Computed values

Zn3Fe2(SeO3)6 (space group P21/c) by r2SCAN+U -> energy of formation -1.24 eV/atom